Simulation summary

* the gas-phase reaction MoH2Cp2 + Si(OH)3(Si(OH)3) → MoH(Si(OH)3)Cp2 + SiH(OH)3, second reactant: a molecular model of an oxygen vacancy, which is an Si-Si bond; surface modeled: silica: ωB97X-D3(BJ) length of the first reactant's molybdenum–hydrogen bond undergoing reaction 1.67 angstrom, Mo–H Mayer bond order in the first reactant (reacting bond) 0.84, Hirshfeld atomic charge on molybdenum in reactant 1 0.35 e, reactive silicon–silicon bond length in the second reactant 2.32 angstrom, Mayer bond order of the reactive silicon–silicon bond in reactant 2 0.88, q(Si) (Hirshfeld, reacting atom of reactant 2) 0.42 e
* vapor-phase ligand metathesis of Mo(CH2CHCH2)4 with BH3 giving MoH(CH2CHCH2)3 and BH2CH2CHCH2: ωB97X-D3(BJ) r_Mo–H (new bond in product 1) 1.68 angstrom, Mayer's bond order for the new molybdenum-hydrogen bond in the first-listed product 0.90, Hirshfeld partial charge on the Mo atom of the first product 0.49 e, r(B–C) for the bond formed in the second product 1.57 angstrom, Mayer's bond order for the new boron-carbon bond in the second-listed product 1.07, Hirshfeld charge on B in the second product 0.10 e
* vapor-phase ligand metathesis of MoHF5 with SiH4 giving MoH2F4 and SiH3F: ωB97X-D3(BJ) (remark: a species has a lower, rearranged form) r_Mo–H (new bond in product 1) 1.64 angstrom, Mayer's bond order for the new molybdenum-hydrogen bond in the first-listed product 0.93, Hirshfeld partial charge on the Mo atom of the first product 0.96 e